DFT results

- (100) facet of HfF₄, ligand transfer F* + Al(C2H5)3 → C2H5* + AlF(C2H5)2, which hands C2H5 to a top Hf atom (originally bonded to 6 F), 1.52 nm² surface cell: r²SCAN+rVV10 Bader charge of the reacting Hf atom at the transition state 2.77 e, Bader charge of the reacting F atom at the transition state -0.86 e, Bader charge of the reacting Al atom at the transition state 2.39 e, Bader charge of the reacting C atom at the transition state -0.47 e